Rb2NaYH6 (space group Fm-3m, #225), (331)-oriented surface | r²SCAN | γ_surf 0.38 J/m^2
Na5Mg10In4GaTe20 (space group P21, #4), (001)-oriented surface | r²SCAN+rVV10 | γ_surf 0.37 J/m^2
Y6Pt7Cu (space group R-3, #148), (01-12)-oriented surface | r²SCAN | γ_surf 1.28 J/m^2
Ca5Ge3O11 (space group C2/m, #12), (010)-oriented surface | r²SCAN | γ_surf 0.83 J/m^2
SnCl2 (space group P-3m1, #164), (11-20)-oriented surface | r²SCAN+rVV10 (remark: perhaps lowered by a distortion) | γ_surf 0.10 J/m^2
CeZr6Sn16TcO48 (space group C2/m), (021) surface | r²SCAN | γ_surf 1.19 J/m^2
SrZn3Te4 (space group I-42m), (103) surface | r²SCAN | γ_surf 0.27 J/m^2
Re2O7 (space group P212121, #19), (001)-oriented surface | r²SCAN | γ_surf 0.07 J/m^2